DFT results

[LDA+U] Ni2PtF8 (space group C2/m), (001) surface, 4.2 Å film (remark: not the ground state): net magnetization = 0.36 μ_B/atom
[optB88-vdW] rhombohedral Sn4AuPd2 (space group R-3m) (remark: doubtful: it includes the strain energy of another functional's geometry): formation energy from the elements = -0.21 eV/atom
[optPBE-vdW] hexagonal Co3RuTa2 (space group P63/mmc): N(E) within ~0.4 eV of E_F = 1.207 states/eV per atom, spin polarisation in the vicinity of the Fermi level = -4.09 %, highest spin moment of any atom = 0.255 Bohr magnetons
[r2SCAN] rhombohedral Pt3SrBa3(0001) surface (space group R-3), d_slab = 12.0 Å: N(E) within ~0.2 eV of E_F = 0.507 states/eV per atom
[r2SCAN] monoclinic PbSnSr4S6 (space group C2): strong-absorption onset (α = 10 μm⁻¹) = 2.669 eV, reflectivity at 589 nm = 24.20 %, refractive index at 589 nm = 2.936, imaginary part of the refractive index at 589 nm = 0.000, refractive index at 193 nm = 1.641, imaginary part of the refractive index at 193 nm = 1.388
[PBEsol] monoclinic SnSi2Ge3 (space group C2/m): G_Hill = 42.98 GPa, E_Hill = 106.3 GPa, Hill-averaged Poisson ratio = 0.237, empirically predicted hardness H_V = 6.490 GPa, longitudinal wave speed c_L in a polycrystal = 5.208 km/s, polycrystalline shear wave velocity = 3.057 km/s
[HSE06] tetragonal Al3NiRu2(110) surface (space group P4/mmm), d_slab = 6.3 Å: N(E) within ~0.2 eV of E_F = 0.271 states/eV per atom
[PBEsol] MnPtGe (space group P-6m2), (11-20) surface, 10.6 Å film: N(E) within ~0.2 eV of E_F = 0.563 states/eV per atom, spin polarisation in the vicinity of the Fermi level = -31.10 %, highest spin moment of any atom = 3.735 Bohr magnetons
[optPBE-vdW] trigonal Ga2PtY3Mg3 (space group P31m), neutral Y-site vacancy (VY), 27-atom supercell, referenced to the pure elements (remark: doubtful: it includes the strain energy of another functional's geometry): formation enthalpy = 3.18 eV
[vdW-DF3-opt2] CdZn2S3 (space group Imm2), neutral Zn-on-Cd antisite, 30-atom cell, from the pure elements (remark: doubtful: it includes the strain energy of another functional's geometry): formation enthalpy = -0.35 eV
[LDA] tetragonal IrTi2Ge2(101) surface (space group P4/mnc), d_slab = 9.6 Å: N(E) within ~0.2 eV of E_F = 0.647 states/eV per atom
[MACE-MPA-0 (machine-learned potential)] tetragonal IrO2 (iridium dioxide) (space group P42/mnm), (100) face, d_slab = 4.5 Å: surface formation energy = 1.62 J m-2